Simulation summary

NaMn₃O₆ (sodium manganese oxide) in Cmmm, #65 by r2SCAN → net magnetic moment μ 0.0 μB per atom
Pd2OCl2 in I41/amd by PBE → net magnetic moment μ 0.0 μB per atom
Rb3CuO3 in Cmcm by r2SCAN (remark: the magnetic order is undecided) → net magnetic moment μ 0.0 μB per atom
Au2InAl2 in P63/mmc by r2SCAN → net magnetic moment μ 0.0 μB per atom
tetragonal silicon(IV) sulfide in I4̄2d, #122 by r2SCAN → net magnetic moment μ 0.0 μB per atom
Co₉U₃Ge₂B₄ in P6/mmm, #191 by r2SCAN → net magnetic moment μ 0.4 μB per atom
PbFCl-type lanthanum sulfofluoride by PBE → net magnetic moment μ 0.0 μB per atom
Nb₃Fe₃C (niobium iron carbide) in Fd3̄m, #227 by r2SCAN → net magnetic moment μ 0.9 μB per atom
VF₃ (vanadium trifluoride) in Imma, #74 by r2SCAN+U+rVV10 → net magnetic moment μ 0.0 μB per atom
Zr₃O (zirconium oxide) in P6₃22, #182 by r2SCAN → net magnetic moment μ 0.0 μB per atom
Y₃BiSe₆ (yttrium bismuth selenide) in P2₁/m, #11 by r2SCAN+rVV10 → net magnetic moment μ 0.0 μB per atom
Pd₃Li₂As₂O₁₂ in P1̄, #2 by r2SCAN → net magnetic moment μ 0.0 μB per atom
Fe3Si2O8 in P21/c by r2SCAN → net magnetic moment μ 0.0 μB per atom
tetragonal CrRbF₃ perovskite by r2SCAN+rVV10 → net magnetic moment μ 0.0 μB per atom
Li₂MnTe₂ (lithium manganese telluride) in Ibam, #72 by r2SCAN+rVV10 → net magnetic moment μ 0.0 μB per atom
ZrVSe₂ (zirconium vanadium selenide) in P2₁/m, #11 by r2SCAN → net magnetic moment μ 0.0 μB per atom
CrInTeO₆ in P4₂nm, #102 by r2SCAN (remark: the magnetic order is undecided) → net magnetic moment μ 0.3 μB per atom
hexagonal strontium nickelate by PBE → net magnetic moment μ 0.0 μB per atom
LaS₂ (lanthanum disulphide) in Pnma, #62 by r2SCAN → net magnetic moment μ 0.0 μB per atom
NaSbO₂ (sodium metaantimonite) in P2₁/c, #14 by PBE → net magnetic moment μ 0.0 μB per atom
Mn₃Sr₂P₃F in P4/nmm, #129 by r2SCAN+rVV10 → net magnetic moment μ 0.0 μB per atom
Li₂PtIn intermetallic in F4̄3m, #216 by r2SCAN → net magnetic moment μ 0.0 μB per atom
BiMnVO₅ (bismuth manganese vanadium oxide) in P1̄, #2 by r2SCAN+U → net magnetic moment μ 0.0 μB per atom
CoS in F-43m by r2SCANh → net magnetic moment μ 0.0 μB per atom